Computed values

Cu2Pd [No. 164] by RPA@r2SCAN -> ΔH_f -0.1 eV per atom
ZrSnNa2Se4 [No. 10] by optB86b-vdW (remark: doubtful: it includes the strain energy of another functional's geometry) -> ΔH_f -1.1 eV per atom
TiNbC2 [R3m] by PBEsol+SOC (remark: doubtful: it includes the strain energy of another functional's geometry) -> ΔH_f -0.6 eV per atom
Y2ZrCu3 [P-3m1] by HSE06 -> ΔH_f -0.1 eV per atom
Mn3Nb2Sc [No. 123] by r2SCAN -> ΔH_f 0.0 eV per atom
Ca2RhGaN [P4/mmm] by vdW-DF3-opt1 -> ΔH_f -0.7 eV per atom
Co2EuP2 [No. 139] by HSE06 -> ΔH_f -0.8 eV per atom
MoTiSi [No. 46] by AM05 (remark: doubtful: it includes the strain energy of another functional's geometry) -> ΔH_f -0.6 eV per atom
LaCaS2 [No. 123] by LDA -> ΔH_f -2.3 eV per atom
ordered GaP0.6Sb0.4 [No. 160] by r2SCAN+SOC -> ΔH_f -0.3 eV per atom
InAu4Y [No. 65] by r2SCAN -> ΔH_f -0.6 eV per atom
Fe2CaSi2N [No. 139] by LDA (remark: doubtful: it includes the strain energy of another functional's geometry) -> ΔH_f -0.8 eV per atom